Computed values

With r²SCAN with a full core hole, we obtain for an O atom (neighbours Ga at 1.85 Å (which has 5 O), Ga at 1.85 Å (4 O), Zn at 2.08 Å (4 O)) in underdense amorphous InGaZnO<sub>4</sub> of density 4.75 g/cm³ (defect-free quenched configuration #6, spectral broadening 1 eV, measured ZnO peak used as the energy calibration standard) (remark: not checked against measurements; a learned potential made the glass) an absolute height of the 1st of 2 peaks in the oxygen K-edge absorption spectrum of 1.27 Mb and an O K-edge absorption cross section at the 2nd of 2 peaks of 0.52 Mb.
With LAK with a full core hole on r²SCAN geometries, we obtain for an O atom (neighbours In at 2.14 Å (which has 5 O), In at 2.17 Å (6 O), In at 2.19 Å (5 O), In at 2.25 Å (5 O); 2.91 Å from the defect) at an O vacancy (charge +2; the missing O was bonded to 2 In and 2 Zn; nearest metals Zn at 2.0 Å, In at 2.2 Å, Zn at 2.3 Å, In at 2.4 Å and In at 3.6 Å) in amorphous oxide of In and Zn in the atomic ratio 2:1 (1 eV broadening, energies calibrated against the measured ZnO peak) (remark: not checked against measurements; a learned potential made the glass; includes a lasting rearrangement of the glass) an absolute height of the 1st of 4 peaks in the oxygen K-edge absorption spectrum of 1.10 Mb, an O K-edge absorption cross section at the 2nd of 4 peaks of 0.65 Mb, an O K-edge XANES peak cross-section (peak 3 of 4) of 0.57 Mb and a σ<sub>abs</sub> at the 4th of 4 O K-edge maxima of 0.40 Mb.